First-principles data

Q: What does GGA-PBE give for the (010) monoclinic CuInSSe surface in Cc, monoclinic (8.1 Å slab)?
A: The ionisation energy is 5.05 eV.

Task: estimate the GGA-PBEsol result for the (010) orthorhombic LiC surface in Immm, orthorhombic (4.8 Å slab).
Answer: ionisation energy 5.97 eV

Q: What does WC give for the (001) B1 PbTe surface (9.7 Å slab)?
A: The ionisation energy is 4.63 eV.
When PbTe (Fm-3m) is measured, the ionisation energy is 5 eV (photoemission threshold).

Task: estimate the GGA-PBEsol result for the (100) alpha-WO3 surface in P4/ncc, tetragonal (13.1 Å slab).
Answer: ionisation energy 8.60 eV

Q: What does GGA-PBEsol give for the (11-20) trigonal InGaAlP3 surface in P3m1, trigonal (7.9 Å slab)?
A: The ionisation energy is 5.46 eV.

Q: What does LDA give for an isolated sheet of monoclinic LiBiCl4 in C2/m, monoclinic (2-layer-thick film)?
A: The ionisation energy is 7.45 eV.

Task: estimate the GGA-PBEsol result for the (100) rutile SnO2 surface in P42/mnm, tetragonal (4.8 Å slab).
Answer: ionisation energy 8.06 eV
Experiment gives SnO2 (P42/mnm) an ionisation energy of 7.9 eV.

Task: estimate the PBE+D3 result for the (11-20) trigonal InGaAlN3 surface in P3m1, trigonal (8.2 Å slab).
Answer: ionisation energy 5.24 eV